O2 Ti1 in I4$_1$/amd, tetragonal, cleavage along the (001) plane, anatase structure
functional: DFT (r2SCAN)
remark: this method missed its lab check; leaves out plastic flow and lattice trapping
mode I Griffith fracture toughness: 0.60 MPa m^0.5

Cr1 Si2 in P6$_2$22, hexagonal, cleavage along the (0001) plane, C40 structure
functional: DFT (r2SCAN)
remark: this method missed its lab check; leaves out plastic flow and lattice trapping
mode I Griffith fracture toughness: 1.23 MPa m^0.5